DFT-r2SCAN predicts that RuIrSi2 (Cm) has a nearest-neighbour Ir–Si distance of 2.43 Å and a nearest-neighbour Ru–Si distance of 2.44 Å.

DFT-r2SCAN gives Pd4AuZn3 (P4/mmm) a nearest-neighbour Pd–Zn distance of 2.61 Å and a nearest-neighbour Pd–Au distance of 2.77 Å.

DFT-r2SCAN gives Ba2NiRhGa6 (R-3m) a nearest-neighbour Ni–Ga distance of 2.43 Å, a nearest-neighbour Rh–Ga distance of 2.45 Å and a nearest-neighbour Ba–Ga distance of 3.44 Å.

DFT-r2SCAN predicts that CaLaMg4Pt2 (Amm2) has a nearest-neighbour Mg–Pt distance of 2.73 Å, a nearest-neighbour Ca–Pt distance of 3.00 Å and a nearest-neighbour La–Pt distance of 3.02 Å.

r²SCAN+U+rVV10 predicts that LiV2F10·2H2O (P1) has a nearest-neighbour O–H distance of 0.98 Å, a nearest-neighbour H–F distance of 1.65 Å, a nearest-neighbour V–F distance of 1.71 Å and a nearest-neighbour Li–F distance of 1.80 Å.

DFT-r2SCAN predicts that Y5SiS5 (C2/m) has a nearest-neighbour Y–S distance of 2.72 Å and a nearest-neighbour Y–Si distance of 2.78 Å.

DFT-r2SCAN gives Li2CdUS4 (P2/m) a nearest-neighbour Li–S distance of 2.61 Å, a nearest-neighbour U–S distance of 2.67 Å and a nearest-neighbour Cd–S distance of 2.72 Å.

r²SCAN+U gives Li2Ni(PO4)2 (Cm) a nearest-neighbour P–O distance of 1.53 Å, a nearest-neighbour Li–O distance of 1.93 Å and a nearest-neighbour Ni–O distance of 1.99 Å.